Calculated properties

Within r²SCAN, CaY3Se4 (I4/mmm) is found to have an elastic constant (C11) of 184 GPa, an elastic constant (C12) of 25.0 GPa, an elastic constant (C13) of 19.9 GPa, an elastic constant (C33) of 187 GPa, an elastic constant (C44) of 25.4 GPa and an elastic constant (C66) of 24.5 GPa. Within r²SCAN, Ti3CP (Cmcm) is found to have a bulk modulus of 185 GPa. Within r²SCAN shifted to the HSE06 gap, TiO2(B) is found to have a refractive index at long wavelengths of 2.22, an electronic permittivity of 4.94, a refractive index at 589 nm of 2.30, a birefringence at long wavelengths of 0.079, a birefringence at 589 nm of 0.089 and a Abbe number of 21. When TiO2 (phase not stated) is measured, the refractive index is 2.72 (powder, at 589 nm, pigment). When TiO2 (rutile, P42/mnm) is measured, the electronic permittivity is 7.37 (weighted mean over directions) and the size of the birefringence is 0.287 (at 589 nm). MgAu2F8 (P21/c) was studied in HSE06, where its computed least direct gap equals 4.20 eV, its computed band gap with spin-orbit coupling equals 4.07 eV and its computed least direct gap with spin-orbit coupling equals 4.10 eV. Sr2CaMoN4 (Pmn2_1) was studied in r²SCAN (remark: elastically unstable), where its elastic constant (C44) equals 44.7 GPa, its elastic constant (C55) equals 41.8 GPa and its elastic constant (C66) equals -6.5 GPa. Within HSE06, CaFe2(P2O7)2 (P-1) is found to have a computed least direct gap of 3.90 eV. Mg2Pt2ZnSi (Ibam) was studied in r²SCAN, where its colour CIELAB (L*) equals 85, its colour CIELAB (a*) equals 1, its colour CIELAB (b*) equals 3 and its colour CIELAB (C*) equals 3. Li4Cu3CrO8 (R-3m) was studied in r²SCAN, where its mean spins with what they induce (Cu) equals 1.83 μB and its mean spins with what they induce (Cr) equals 2.58 μB. Within r²SCAN+rVV10, KNpH2Cl8 (P-1) is found to have a net magnetic moment of 0.0 μB/atom. Sr2YCu2NiO7 (Ima2) was studied in r²SCAN+U, where its formation energy equals -2.2 eV/atom. SrCoF6 (C2/m) was studied in r²SCAN+U, where its net magnetic moment equals 0.0 μB/atom. Within r²SCAN, TaNiPd2 (Pmmn) is found to have a formation energy of -0.4 eV/atom.